First-principles data

According to RS-DDH, AuLuOS (Cmme) has a calculated energy gap of 0.97 eV.
At the HSE06 level, Al$_{2}$In$_{2}$N$_{3}$P (C2) shows a calculated energy gap of 1.35 eV.